Calculated properties

We ran r²SCAN on the (311) Ir₂Si surface [Fm3̄m] and found that its surface energy is 2.40 J/m². We ran HSE06 on CaMgAsI [R-3m] and found that its computed least direct gap is 3.23 eV.